First-principles data

compound & symmetry & case & method & electron effective mass m* [m_e] \\
\hline
tetragonal Li$_{2}$ClF & No. 123 & - & DFT (LDA) & 0.51 \\
trigonal ZnBeS$_{2}$ & No. 156 & +2% uniaxial strain parallel to [0001] & WC & 0.48 \\